Calculated properties

[r²SCAN] La2Ni2Ir (Immm): shear modulus of elasticity = 15.6 GPa, Young's modulus = 44.6 GPa, Poisson's ratio (μ) = 0.43, ρ = 9.91 g/cm3, B = 98.5 GPa, elastic anisotropy index Aᵁ = 12